With r²SCAN, we obtain for a (100)-oriented CaPtIn₂ surface (space group Cmcm, orthorhombic) (CaPtIn₂-terminated, with CaPtIn₂ beneath) a vacuum work function of 3.9 eV.